According to rev-vdW-DF2//r2SCAN+rVV10, the etch step HF(g) → F (on 1 W) + H (on 1 O) (HF splitting its H-F bond, starting over W and O) on pristine monoclinic WO$_3$(001) (1.08 nm² surface cell) (remark: not checked against measurements) has an E$_{ads}$ of the reactant prior to reaction (more negative = stronger binding) of -0.69 eV and an E(product) − E(separated reactants) of -0.32 eV.

According to r2SCAN+rVV10, the reaction AsH3(g) → AsH2* + H* (dissociative adsorption) at neighbouring atoms of two dimers in one row (bare Ge and bare Ge) on clean Si(001)-(2×1) surface (2.36 nm² surface cell) (remark: not checked against measurements) has an adsorption energy before reaction, E(adsorbed) − E(separated) of -0.86 eV.

At the rev-vdW-DF2//r2SCAN+rVV10 level, the etch step (*O)2(*S)SiF + H(g) → (*O)(*S)SiF• + *OH (H• breaking the Si-O back bond, from the O side; S in place of one of the site's O neighbours) on α-cristobalite SiO2(101) with 4.9 single silanols per nm² (1.63 nm² cell) (remark: not checked against measurements) shows an E$_{ads}$ of the reactant prior to reaction (more negative = stronger binding) of -0.08 eV, an E(product) − E(separated reactants) of 0.52 eV and a lowest reaction energy found among the sites, separated reactants to product of 0.34 eV.

According to r2SCAN+rVV10, the reaction SiH3Cl(g) → SiH2Cl* + H* (dissociative adsorption) at two top atoms that surface each other across a trough (bare Si and bare Si) on otherwise H-terminated Si(110) (1.25 nm² surface cell) (remark: not checked against measurements) has an adsorption energy before reaction, E(adsorbed) − E(separated) of -0.24 eV and an energy of the product relative to the separated reactants of -2.42 eV.

According to rev-vdW-DF2//r2SCAN+rVV10, the reaction O-H* + SiPh(OMe)3 → O-SiPh(OMe)2* + MeOH (first ligand exchange) on hydroxylated ($\bar{1}$11) surface of monoclinic HfO$_2$, bearing 2.3 terminal and 2.3 bridging OH groups per square nanometre (1.31 nm² surface cell) (remark: not checked against measurements) has an adsorption energy before reaction, E(adsorbed) − E(separated) of -1.89 eV, a reaction energy ΔE, separated reactants → separated products of -1.71 eV, a reaction energy to the adsorbed product state, referenced to the separated reactants, before desorption of -2.75 eV and an E$_{des}$ of the gaseous product of 1.04 eV.

According to rev-vdW-DF2//r2SCAN+rVV10, the reaction NH3(g) + H* → NH2* + H2(g) (exchange with a surface group; the molecule's H atom bonds to the surface group's H atom, and the rest of the molecule stays on the surface) at a surface Al atom on otherwise bare AlN(11$\bar{2}$0) (1.07 nm² surface cell) (remark: not checked against measurements) has an adsorption energy before reaction, E(adsorbed) − E(separated) of -2.01 eV, a reaction energy ΔE, separated reactants → separated products of -0.78 eV, a reaction energy to the adsorbed product state, referenced to the separated reactants, before desorption of -0.96 eV and an E$_{des}$ of the gaseous product of 0.18 eV.

According to rev-vdW-DF2//r2SCAN+rVV10, the ligand transfer F* + Hacac → acac* + HF, which hands acac to a top Zr atom (originally bonded to 6 F) on β-ZrF$_4$($\bar{1}$11) surface (1.80 nm² surface cell) (remark: not checked against measurements) has an E$_{ads}$ of the reactant prior to reaction (more negative = stronger binding) of -1.29 eV, an overall reaction energy, separated reactants to separated products of -0.25 eV, a reaction energy to the adsorbed products, referenced to the separated reactants, excluding desorption of -0.35 eV and a desorption energy (E$_{des}$) of the gas-phase product of 0.10 eV.

According to RPBE//r2SCAN+rVV10, the reaction Al(CH3)3(g) + H* → Al(CH3)2* + CH4(g) (exchange with a surface group; the molecule's C atom bonds to the surface group's H atom, and the rest of the molecule stays on the surface) at a surface N adatom on H-covered 2×2 GaN(0001) with adsorbed N adatoms (1.05 nm² surface cell) (remark: not checked against measurements) has an adsorption energy before reaction, E(adsorbed) − E(separated) of 0.03 eV, a reaction energy ΔE, separated reactants → separated products of -0.87 eV, a reaction energy to the adsorbed product state, referenced to the separated reactants, before desorption of -0.75 eV and an E$_{des}$ of the gaseous product of -0.12 eV.

According to ωB97M-V//r2SCAN+rVV10, the reaction Ga(C2H5)3(g) → Ga(C2H5)2* + C2H5* (dissociative adsorption; Ga(C2H5)2 goes to the As atom and C2H5 to the Ga atom) at a threefold atom at the trench's edge and the dimer atom that it bears (bare Ga and bare As) on adsorbate-free GaAs(001)-β2(2×4) (2.55 nm² surface cell) (remark: not checked against measurements) has an adsorption energy before reaction, E(adsorbed) − E(separated) of -1.16 eV and an energy of the product relative to the separated reactants of -1.79 eV.

According to RPBE//r2SCAN+rVV10, the etch step *Zn + *OH + HI(g) → *Zn-I + H2O(g) (HI turning OH into H2O, with its I going to Zn) on a-InGaZnO$_4$ with 6.9 OH/nm² (1.16 nm² surface cell) (remark: not checked against measurements; one patch of a glass that a learned potential made; the surface is metastable, as it has a lower form) has an E$_{ads}$ of the reactant prior to reaction (more negative = stronger binding) of 0.03 eV, an overall reaction energy, separated reactants to separated products of -0.86 eV, a reaction energy to the adsorbed products, referenced to the separated reactants, excluding desorption of -0.30 eV and a desorption energy (E$_{des}$) of the gas-phase product of -0.56 eV.

According to rev-vdW-DF2//r2SCAN+rVV10, the reaction N2H4 → NHNH2* + H* (dissociative adsorption) on (110) face of molybdenum with 0.5 monolayer of atomic oxygen in a (2×1) superstructure on threefold-coordinated hollow sites (1.12 nm² surface cell) (remark: not checked against measurements) has an adsorption energy before reaction, E(adsorbed) − E(separated) of -1.58 eV, an energy of the product relative to the separated reactants of -1.66 eV and an energy of the product at the best site found, relative to the separated reactants of -2.41 eV.

According to RPBE//r2SCAN+rVV10, the ligand transfer O* + BBr3 → O-BBr2* + Br*, which hands Br to a top Mo atom (originally bonded to 6 O) on clean α-MoO$_3$(010) surface (1.29 nm² surface cell) (remark: not checked against measurements; its electronic state is in doubt; the slab may be too thin) has an E$_{ads}$ of the reactant prior to reaction (more negative = stronger binding) of 0.75 eV.

At the r2SCAN+rVV10 level, the etch step (*Ge)2(*GeH)GeH + HF(g) → (*Ge)2GeHF + *GeH2 (HF breaking the Ge-Ge dimer bond) on Ge(100)-(2×1), with one H on each dimer atom (1.28 nm² cell) (remark: not checked against measurements) shows an E$_{ads}$ = E(surface + reactant) − E(surface) − E(reactant) of -0.19 eV and an E(product) − E(separated reactants) of -0.34 eV.

According to rev-vdW-DF2//r2SCAN+rVV10, the ligand transfer F* + Al(CH3)3 → CH3* + AlF(CH3)2, which hands CH3 to a top Si atom (originally bonded to 3 N and 1 F) on (0001)-oriented β-Si$_3$N$_4$ with a mixed surface termination of F (6.0 per nm²) and NH (6.0 per nm²) (1.50 nm² surface cell) (remark: not checked against measurements) has an E$_{ads}$ of the reactant prior to reaction (more negative = stronger binding) of -0.59 eV, an overall reaction energy, separated reactants to separated products of -0.46 eV, a reaction energy to the adsorbed products, referenced to the separated reactants, excluding desorption of -0.88 eV and a desorption energy (E$_{des}$) of the gas-phase product of 0.41 eV.

At the RPBE//r2SCAN+rVV10 level, the ligand transfer O* + SiF4 → O-SiF3* + F*, which hands F to a top Al atom (originally bonded to 3 O) on uncovered amorphous Al$_2$O$_3$ surface (1.11 nm² surface cell) (remark: not checked against measurements; one patch of a glass that a learned potential made) shows an E$_{ads}$ of the reactant prior to reaction (more negative = stronger binding) of -1.13 eV, an E(product) − E(separated reactants) of -1.33 eV and a lowest reaction energy found among the sites, separated reactants to product of -1.42 eV.

At the RPBE//r2SCAN+rVV10 level, the reaction O-H* + In(acac)3 → O-In(acac)2* + Hacac (first ligand exchange) on hydroxylated bixbyite In2O3(111), with 3.4 bridging OH per nm² (1.78 nm² cell) (remark: not checked against measurements) shows an adsorption energy before reaction, E(adsorbed) − E(separated) of 1.29 eV, a reaction energy ΔE, separated reactants → separated products of 0.93 eV, a ΔE$_{rxn}$ from the separated reactants to the separated products, at the most favourable site found of 0.29 eV, a reaction energy to the adsorbed product state, referenced to the separated reactants, before desorption of 1.38 eV and an E$_{des}$ of the gaseous product of -0.45 eV.